orthorhombic CaZrO$_{3}$(010)/fluorite-type NiSi$_{2}$(110) interface by r²SCAN+rVV10 (remark: this method missed its lab check) → out-of-plane ε$_{∞}$ of the film 4.23